DFT results

compound & space group & functional & mean density of states in a window of roughly ±0.2 eV centred on E$_F$ [states/eV per atom] \\
\hline
GaLaMg$_2$Pt & I4mm, tetragonal & HSE06 & 0.448 \\